DFT results

crystal & space group & theory & hole Frohlich coupling & mean longitudinal polar phonon [meV] \\
\hline
Lu2Ti4O11 & C2/c & r2SCAN meta-GGA & 6.44 & 76 \\